First-principles data

With DFT-r2SCAN, we obtain for a neutral aluminum antisite on the calcium site (Al(Ca)) in CaAuAl (No. 62) (24-atom supercell) a mean radial shift ⟨Δr⟩ of the defect's first neighbours (negative if inward) of -0.045 Å and a largest displacement of a host atom of 0.127 Å.

With DFT-HSE06, we obtain for a neutral Te vacancy (next to 1 Cd and 3 Zn) in Cd4Zn4S5Te3 (P3m1) (48-atom cell) a mean radial shift ⟨Δr⟩ of the defect's first neighbours (negative if inward) of -0.406 Å and a largest displacement of a host atom of 0.816 Å.

Calculations on a neutral Zn-on-Te antisite (next to 1 Cd and 3 Zn) in CdZnTe2 (R3m) (under -3% of biaxial strain in the (0001) plane ({111} on the underlying cubic axes), 28-atom cell) with DFT-PBEsol yield a mean radial shift ⟨Δr⟩ of the defect's first neighbours (negative if inward) of -0.186 Å and a largest displacement of a host atom of 1.224 Å.

Calculations on a neutral nitrogen monovacancy (V(N)) in Zr6NO (No. 148) (32-atom supercell) with DFT-r2SCAN yield a mean radial shift ⟨Δr⟩ of the defect's first neighbours (negative if inward) of 0.042 Å and a largest displacement of a host atom of 0.074 Å.

With r2SCAN+D3(BJ), we obtain for a neutral sulfur monovacancy (V(S)) (site 6 of 10) in NbW4S10 (No. 8) (30-atom supercell) a mean radial shift ⟨Δr⟩ of the defect's first neighbours (negative if inward) of -0.025 Å and a largest displacement of a host atom of 0.130 Å.

Calculations on a neutral La vacancy (site 3 of 3) in La5Ir2O12 (C2/m) (38-atom cell) with DFT-r2SCAN yield a mean radial shift ⟨Δr⟩ of the defect's first neighbours (negative if inward) of 0.247 Å and a largest displacement of a host atom of 0.412 Å.

With DFT-r2SCAN, we obtain for a neutral ruthenium antisite on the titanium site (Ru(Ti)) in Ba2TiRuO6 (No. 225) (40-atom supercell) a mean radial shift ⟨Δr⟩ of the defect's first neighbours (negative if inward) of 0.019 Å and a largest displacement of a host atom of 0.019 Å.

Calculations on a neutral cesium monovacancy (V(Cs)) in Cs2OsCl6 (No. 225) (36-atom supercell) with DFT-r2SCAN yield a mean radial shift ⟨Δr⟩ of the defect's first neighbours (negative if inward) of 0.019 Å and a largest displacement of a host atom of 0.027 Å.

With DFT-r2SCAN, we obtain for a neutral copper antisite on the aluminum site (Cu(Al)) in TiIrCuAl (No. 216) (32-atom supercell) a mean radial shift ⟨Δr⟩ of the defect's first neighbours (negative if inward) of 0.015 Å and a largest displacement of a host atom of 0.050 Å.

With DFT-r2SCAN, we obtain for a neutral magnesium antisite on the indium site (Mg(In)) in Mg3La3AuIn2 (No. 157) (27-atom supercell) a mean radial shift ⟨Δr⟩ of the defect's first neighbours (negative if inward) of 0.043 Å and a largest displacement of a host atom of 0.047 Å.

With DFT-r2SCAN, we obtain for a neutral Ge vacancy (site 1 of 4) in Ba3Ir4Ge16 (Fmmm) (46-atom cell) a mean radial shift ⟨Δr⟩ of the defect's first neighbours (negative if inward) of 0.078 Å and a largest displacement of a host atom of 0.119 Å.

Calculations on a neutral Sc vacancy (next to 2 C and 1 O) in Sc8C3O (R-3m) (48-atom cell) with DFT-r2SCAN yield a mean radial shift ⟨Δr⟩ of the defect's first neighbours (negative if inward) of 0.200 Å and a largest displacement of a host atom of 0.204 Å.

Calculations on a neutral aluminum monovacancy (V(Al)) in Zr4AlGe7 (No. 5) (48-atom supercell) with DFT-r2SCAN yield a mean radial shift ⟨Δr⟩ of the defect's first neighbours (negative if inward) of -0.018 Å and a largest displacement of a host atom of 0.088 Å.

With DFT-r2SCAN, we obtain for a neutral phosphorus monovacancy (V(P)) (site 5 of 7) in In4Al3P7 (No. 160) (42-atom supercell) a mean radial shift ⟨Δr⟩ of the defect's first neighbours (negative if inward) of -0.304 Å and a largest displacement of a host atom of 0.482 Å.

With DFT-r2SCAN, we obtain for a neutral Zn vacancy (site 1 of 5) in Mg3Zn5S5Se3 (P3m1) (64-atom cell) a mean radial shift ⟨Δr⟩ of the defect's first neighbours (negative if inward) of -0.100 Å and a largest displacement of a host atom of 0.193 Å.

Calculations on a neutral Pd vacancy (10-fold site) in ScPdSn (P-62c) (36-atom cell) with DFT-r2SCAN yield a mean radial shift ⟨Δr⟩ of the defect's first neighbours (negative if inward) of -0.003 Å and a largest displacement of a host atom of 0.212 Å.